## Gd5Si3 in P6_3/mcm, #193
optB88-vdW results
μ_spin(Gd): 7.10 μB